First-principles data

rev-vdW-DF2 gives the band of the Si-H stretch of SiH bonded to two Cl and Si (one mode per cell) at the reacting site after the step SiHCl3(g) → SiHCl2* + Cl* (at two bonded surface atoms (bare Si and bare Si)) on otherwise H-covered Si(110) (1.3 nm² cell) (remark: the product may have lower forms) a mean length of the stretching bonds of 1.486 Å.

DD-r2SCAN predicts that an iron dopant on a gallium site in monoclinic indium gallium zinc oxide (InGaZnO₄) [P2/m] (cation-ordered supercell, global-minimum configuration found per charge state) (remark: not checked against measurements) has a relaxation volume (charge 0) of 1.6 Å³.

ωB97M-V//r2SCAN+rVV10 predicts that the reaction Al(py)2* + 3 F* → Al vacancy + AlF3(py)2(g) (py = pyridine) at a top Al atom (originally bonded to 3 F and 3 O) on fluorinated α-Al₂O₃(0001), θ(F) = 10.2 nm⁻² (reconstructed surface, 1.37 nm² cell) (remark: not checked against measurements; a state may be metastable; the starting site has a lower form; the surface has many rebuilt forms, and lower ones may exist) has a desorption energy of the etch product of 5.16 eV.

r2SCAN meta-GGA gives the γ-line for a rigid shift of 1/2[11̄1] on the (110) plane of cubic vanadium metal (V) [Im3̄m] (in-plane biaxial strain of −2% (negative = compressive)) (remark: not checked against measurements) a unstable stacking fault energy (relaxed only along the normal) of 682 mJ/m², a fraction of the slip at the energy's maximum (relaxed only along the normal) of 0.5 and a greatest restoring stress (relaxed only along the normal) of 8.37 GPa.

transition-state theory on HSE06-D3(BJ)//r2SCAN+rVV10 predicts that the ligand transfer F* + SiHCl(CH3)2 → Cl* + SiHF(CH3)2, which hands Cl to a top Hf atom (originally bonded to 5 F and 1 O) on a-HfO₂ with 6.7 F/nm² (1.19 nm² surface cell) (remark: r2SCAN+rVV10 missed its lab check on barriers; a higher saddle may lie on the way; one patch of a glass that a learned potential made; the barrier may be largely the molecule's release from another site; the surface is metastable, as it has a lower form) has a log10 of the rate of crossing the barrier in s⁻¹ (from the gas at 1 Torr, per free site, 250 °C) of -0.8, a log10 of the rate of crossing the barrier in s⁻¹ (from the gas at 1 Torr, per free site, 350 °C) of -0.6, a log10 of the rate constant of crossing the barrier in s⁻¹ (from the adsorbed state, 150 °C) of -2.3, a log10 of the rate constant of crossing the barrier in s⁻¹ (from the adsorbed state, 250 °C) of 0.4 and a log10 of the rate constant of crossing the barrier in s⁻¹ (from the adsorbed state, 350 °C) of 2.3.

HSE06 on r2SCAN geometries predicts that Ge on N's site at the prismatic stacking fault on (11-20) in GaN [P63mc] (with a shift of 1/2[1-101], charge -1) (remark: not checked against measurements) has a segregation energy (on the site nearest the fault plane, negative if bound) of -0.628 eV.

rev-vdW-DF2 predicts that an adlayer of cod on Rh(111) (1.57 nm² cell, cod: 1,5-cyclooctadiene) has a work function (2.5 per nm²) of 3.82 eV, a mean Bader charge per adsorbate (2.5 per nm²) of -0.18 e, a work function (3.2 per nm²) of 4.31 eV and a mean Bader charge per adsorbate (3.2 per nm²) of -0.17 e.

r2SCAN meta-GGA predicts that a carbon dopant on a silicon site complexed with a carbon dopant on a nitrogen site in β-trisilicon tetranitride (charge +2, C1 but nearly Cs symmetry, local vibrational mode: the 3rd highest of 3, shared by the defect's C and C, in a phonon gap) (remark: its lab check passed, but had no case like this; may lie within the host's longitudinal optical band) has a harmonic wavenumber of 766 cm-1.

r2SCAN+rVV10 gives the polar Pca2₁ phase of ZrO₂ with 6.25 cat.% Ti ((001) layer under equibiaxial strain of +3%, one Zr₃₀Ti₂O₆₄ special quasi-random cell, domain-wall-free switching with interchange of spacer and polar sublayers) (remark: not checked against measurements) an energy of the reversed state relative to the start, with the dopants left in place of 0.0 meV per formula unit and a spontaneous polarization (half the charge switched along c) of 35.0 μC/cm².

r2SCAN meta-GGA gives an oxygen interstitial complexed with a hydrogen interstitial in 4H-carborundum [P6₃mc] (4H polytype, charge +1, Cs symmetry, local vibrational mode: the 3rd highest of 7, mainly a stretch of C-O) an isotope shift of the harmonic wavenumber (¹⁸O in place of ¹⁶O at the defect's O) of -25.3 cm-1 and an isotope shift of the harmonic wavenumber (¹³C in place of ¹²C at a C 1.09 Å from the defect's H) of -25.3 cm-1.

r2SCAN+rVV10 predicts that the reaction [CH3S]* + Hf(NMe2)4 → NMe2* + [CH3S]Hf(NMe2)3 (Hf(NMe2)4 = tetrakis(dimethylamido)hafnium) at a full inhibitor layer of methanethiol (bound by MeSH → CH3S* + ½ H2; 6.3 per nm²) on Ru (0001), bare (1.57 nm² supercell) has a Bader charge of the reacting Ru atom at the transition state of 0.23 e, a Bader charge of the reacting S atom at the transition state of -0.41 e, a Bader charge of the reacting Hf atom at the transition state of 2.36 e and a Bader charge of the reacting N atom at the transition state of -1.11 e.

rev-vdW-DF2 gives CH₃CHCH₂ adsorbed on CoAl(110) exposing both Al and Co atoms (remark: this method missed its lab check) an adsorption energy (negative if bound) of -1.39 eV and a formation energy (against CH4(g) and H2(g)) of 1.44 eV.

r2SCAN+rVV10 gives the reaction Ta-O + NH3 → Ta-NH2 + H-O of one molecule with one Ta-O bond in a-Ta₂O₅ (for one 2.04 Å Ta–O bond chosen for its low-energy transition state, attacked Ta coordinated by 6 O, leaving O by 2 Ta, Ta–O–Ta angle 110°) (remark: a learned potential made the glass; other bonds change too; the attacked bond doesn't fully break) a zero-point correction to the transition-state energy (relative to the free gas and the empty glass) of 0.06 eV and a zero-point correction to the reaction energy (from the free gas and the empty glass) of 0.10 eV.

optB88-vdW//rev-vdW-DF2 gives the reaction NH* → H* + N* on Si-terminated NbSi2(10-12) (remark: the same calculation in rev-vdW-DF2 missed its lab check; the surface itself rearranges) an activation barrier from the adsorbed reactant of 1.48 eV.

r2SCAN-D4//ωB97X-D3(BJ) predicts that the gas-phase dissociation Me2SO → CH3S(O)CH2 + H (parent molecule: dimethyl sulfoxide) (remark: not checked against measurements) has a bond dissociation energy at 0 K of 4.08 eV.

rev-vdW-DF2 predicts that the reaction Si2H6* → SiH3SiH2* + H* on Ni-terminated δ-Ni2Si(100) (axes b < a < c) (remark: this method missed its lab check; it probably has a faster way to split) has an activation barrier from the adsorbed reactant of 0.02 eV and an energy of the transition state relative to the gas-phase reactant of -2.98 eV.

transition-state theory on r2SCAN-D4//PBE0-D3(BJ) predicts that the gas-phase reaction Zr(NMe2)3(NiPr2) → Zr(NHiPr)(NMe2)3 + propene (remark: not checked against measurements) has a log10 of the high-pressure rate constant in s⁻¹ (200 °C) of -16.8, a log10 of the high-pressure rate constant in s⁻¹ (300 °C) of -11.5 and a log10 of the high-pressure rate constant in s⁻¹ (400 °C) of -7.8.

r2SCAN meta-GGA predicts that cubic zinc-blende Al₀.₆₇Sc₀.₃₃N with 4.17% of the cations substituted by Lu (zero stress, one Al₃₀Sc₁₆Lu₂N₄₈ special quasirandom structure (SQS)) (remark: not checked against measurements) has a lattice constant a of 4.568 Å.

B3LYP-D4/C-PCM with no outer waters gives aqueous [In(C6H5O2)(H2O)5]²⁺ (octahedral, singlet, ligand bound by 1 phenolic O, protonated at phenolic O; ligand, in any protonation state: catecholate) a highest harmonic wavenumber of 3796 cm-1.

ωB97M-V//ωB97X-D3(BJ) gives O⁺ fragment ion production via e⁻ + OsOCl → OsCl + O⁺ + 2e⁻ in the gas phase (remark: not checked against measurements) a thermochemical threshold energy at 0 K of 19.63 eV.

transition-state theory on r2SCAN+rVV10 predicts that the reaction Hf(NMe2)4 → C8H23HfN4* + H* (by C-H scission; Hf(NMe2)4 = tetrakis(dimethylamido)hafnium) at a full inhibitor layer of methanethiol (bound by MeSH → CH3S* + ½ H2; 8.1 per nm²) on W (110), bare (lateral cell area 1.48 nm², under 10 Pa of gas) (remark: not checked against measurements; a product has no bond to the surface, and might desorb; with estimated vibrations) has a log10 of the net rate per site in s⁻¹, ignoring competing reactions (150 °C) of -36.4, a log10 of the net rate per site in s⁻¹, ignoring competing reactions (250 °C) of -30.8 and a log10 of the net rate per site in s⁻¹, ignoring competing reactions (350 °C) of -26.9.

r2SCAN+rVV10 gives the reaction Ti(NMe2)4 → Ti(NMe2)3* + NMe2* (dissociative adsorption) on bare Cu(111) facet (0.88 nm² surface cell) a zero-point correction to the adsorption energy before reaction of 0.01 eV and a zero-point correction to the reaction energy (from the separated reactants to the product) of -0.01 eV.

r2SCAN+rVV10 gives tricarbonyl(trimethylenemethane)ruthenium adsorbed on a full inhibitor layer of butanethiol (bound by BuSH + OH* → C4H9S* + H2O; 2.7 per nm²) on non-crystalline TiO₂ with 4.1 surface OH groups per square nanometer (1.46 nm² supercell) (remark: one patch of a glass that a learned potential made) a shortest distance from the molecule's O to the surface's Ti of 2.97 Å, a height of the precursor's Ru above the undisturbed layer's top heavy atom of -1.3 Å and a net Bader charge of the adsorbed molecule of -0.03 e.

r2SCAN+rVV10 predicts that a free-standing (010) slab of monoclinic (P21/c) ZrO₂ with 6 cation layers (1 H₂O(ads) per side per cell, cell area 27 Å²) (remark: not checked against measurements; sensitive to the arrangement of H) has an effective coordination number in cation layer 1 (counted from the face with the higher vacuum level) of 6.1, an effective coordination number in cation layer 2 (counted from the face with the higher vacuum level) of 6.6, an effective coordination number in cation layer 3 (counted from the face with the higher vacuum level) of 6.7, an effective coordination number in cation layer 4 (counted from the face with the higher vacuum level) of 6.7, an effective coordination number in cation layer 5 (counted from the face with the higher vacuum level) of 6.7 and an effective coordination number in cation layer 6 (counted from the face with the higher vacuum level) of 6.2.

r2SCAN meta-GGA gives an In atom (neighbours O at 2.10, 2.15, 2.19, 2.30, 2.36 and 2.38 Å; nearest metal Zn at 3.07 Å; 2.57 Å from the defect) at interstitial H (charge +1; as a hydroxyl; nearest metals Zn at 2.5 Å, In at 2.6 Å, In at 2.7 Å, In at 3.1 Å and Ga at 3.2 Å) in amorphous In-Ga-Zn oxide (In:Ga:Zn = 5:1:6) (remark: not checked against measurements; a learned potential made the glass; without the cell's charged background, about 0.2 eV higher per unit of positive charge; with the core hole its sign may differ) an initial-state In 1s binding-energy shift (relative to its element's mean in the defect-free film) of 0.49 eV and an initial-state In 1s binding-energy shift (relative to the same atom without the defect) of 0.41 eV.

RPBE on r2SCAN+rVV10 geometries gives Ga/1H-MoS₂ free-standing monolayer with two adjacent top-face S monovacancies (one Ga atom) (remark: the same calculation in r2SCAN+rVV10 missed its lab check) a binding energy (at its deepest site, against the free atom, positive if bound) of 1.89 eV, an energy relative to the free atom (at the transition state for passing through) of 1.99 eV, an energy relative to an adatom on the pristine sheet (at its deepest site) of -1.13 eV and an energy relative to an adatom on the pristine sheet (at the transition state for passing through) of 2.75 eV.

HISS gives a Si dangling bond (backed by two Si and one Ge, a model of the Pb1 centre) near the interface of SiO₂ on Si₀.₇₅Ge₀.₂₅(001) strained to the silicon lattice (1.0 Å into the Si0.75Ge0.25 from interface 1, total charge 0, reaction: Si-H + HF → Si-F + H2) (remark: one path at one site in one model; not checked against measurements) an energy of the transition state relative to the neutral passivated site alone and HF in the gas of 1.78 eV and a reaction energy from separated reactants to separated products of -0.65 eV.

DD-RSH-CAM gives a lanthanum dopant on a calcium site in cubic calcium difluoride (CaF₂) [Fm3̄m] (remark: this charge state isn't settled) a distance from the La atom to its nearest neighbour, F (charge 0) of 2.43 Å, a displacement of the La atom from the lattice site (charge 0) of 0.13 Å, a distance from the La atom to its nearest neighbour, F (charge -1) of 2.39 Å, a displacement of the La atom from the lattice site (charge -1) of 0.21 Å, a distance from the La atom to its nearest neighbour, F (charge -2) of 2.39 Å and a displacement of the La atom from the lattice site (charge -2) of 0.26 Å.

r2SCAN+rVV10 gives one Mo atom on free-standing monolayer GaSe with one Se vacancy in the upper face (at the transition state for passing through) (remark: the spin state depends on the k-mesh; the top is a crossing of two electronic states) a Hirshfeld moment of Mo of 3.87 μB and a net spin moment of 2 μB.

scalar-relativistic LDA gives an isolated pair of neutral C and Hf atoms (lowest electronic state found, head-on collision, by centre-of-mass energy) (remark: not checked against measurements) a distance of closest approach (at 300 eV) of 0.633 Å, a distance of closest approach (at 1000 eV) of 0.4344 Å and a distance of closest approach (at 3000 eV) of 0.2887 Å.

PBE0-D3(BJ)//ωB97X-D3(BJ) predicts that the gas-phase dissociation IrF3(OH) → IrF2(OH) + F (remark: not checked against measurements) has a bond dissociation energy at 0 K of 3.75 eV.

PW6B95-D3(BJ)//ωB97X-D3(BJ) gives the product complex of the gas-phase silylation Nb((CH3)3CN)(N(CH3)2)3 + SiH4 → Nb((CH3)3CN)(N(CH3)2)2(SiH3) + HN(CH3)2 (in the singlet electronic state) (remark: not checked against measurements) an enthalpy at 298 K relative to the separated reactants of 8.4 kJ/mol.